W3IrPt2 (space group P4/mmm) by PBEsol => bulk modulus B0 336 GPa